| compound | symmetry | theory | calculated band gap [eV] |
|---|---|---|---|
| Al4As3P | P-43m | GW (G₀W₀@PBE) | 1.89 |